HSE06 gives neutral Re on the Nb site (site 2 of 2) in ReWNb₂Se₈ (Pmm2) (24-atom supercell) a N(E) within ~0.4 eV of E_F of 0.173 states/eV per atom, a spin polarization P close to the Fermi level of 22.67 %, a total magnetization of the cell of 1.482 μ_B and a highest spin magnetic moment among all atomic sites of 0.433 μ_B.

LDA predicts that Ni₃Pd₂GeSi₃ (Amm2) has a N(E) within ~0.4 eV of E_F of 0.358 states/eV per atom.